Simulation summary

With DFT (PBEsol), we obtain for diffusion of the W self-interstitial along the coincidence interface of tetragonal WSi2(110) with Ti-terminated TiN(111) (4:9 coincidence cell, rotation angle 0.2°, TiN strained by 1.2% and 0.4%) (remark: the same calculation in r2SCAN missed its lab check; an idealized interface; may depend on the cell's width; the defect's lowest form includes an antisite, and might come apart) a defect segregation energy, E_seg, from the WSi₂ bulk to the boundary (negative for attraction) of -3.91 eV.
With DFT (r2SCAN), we obtain for diffusion of the interstitial B along the (112)[1-10] symmetric tilt grain boundary in C11b WSi2 (remark: not checked against measurements) a defect segregation energy, E_seg, from the WSi₂ bulk to the boundary (negative for attraction) of -1.86 eV.